First-principles data

Q: What does r2SCAN meta-GGA give for interstitial H near the interface of SiO2 on the polar faces of 4H-SiC (model 3) (5.0 Å into the 4H-SiC from interface 1, the Si face, (0001), of 4H-SiC against SiO2, bonded to 1 C + 1 Si at charge +1, bonded to 4 Si at charge -1) (remark: one site in one model; a metastable level in HSE06; the same calculation in HSE06 missed its lab check)?
A: The transition level above valence band of 4H-SiC (+1/0) is 2.12 eV.